- CdZnS2 (P3m1): DFT-PBEsol reciprocal of the direction-averaged inverse hole effective mass 0.403 m₀
- B6N5P (R32): optB88-vdW reciprocal of the direction-averaged inverse hole effective mass 0.476 m₀
- TiSi2O6 (C222): GLLB-SC (remark: doubtful) reciprocal of the direction-averaged inverse hole effective mass 2.745 m₀
- Bi2LiNaO6 (R3), on the lattice of NaLiNb2O6: DFT-PBEsol (remark: doubtful) reciprocal of the direction-averaged inverse hole effective mass 3.011 m₀
- Sn3GeSi2N8 (Pm), +0.8% biaxial strain in the (010) plane: PBE+D3(BJ) (remark: doubtful) reciprocal of the direction-averaged inverse hole effective mass 1.983 m₀
- Cd2PbSSe2 (I-4m2), on the lattice of Cd2HgSSe2: DFT-PBE (remark: doubtful) reciprocal of the direction-averaged inverse hole effective mass 0.898 m₀
- alpha-cristobalite SiO2, at 3 GPa: DFT-PBEsol reciprocal of the direction-averaged inverse hole effective mass 1.957 m₀
- rutile SnO2 (P42/mnm): DFT-PBEsol reciprocal of the direction-averaged inverse hole effective mass 1.388 m₀